- amorphous SiO2 after drying, with exposed, strained Si and a free OH coverage of 1.4 per nm², MoCl5 adsorbed on a full inhibitor layer of aniline (bound by aniline → C6H6N* + H*; 1.4 per nm²), less one molecule per cell,, surface cell area 1.45 nm²: HSE06-D3(BJ)//r2SCAN+rVV10 (remark: not checked against measurements; one patch of a glass that a learned potential made; the slab has a lower form) molecular E_ads, negative for exothermic adsorption -1.20 eV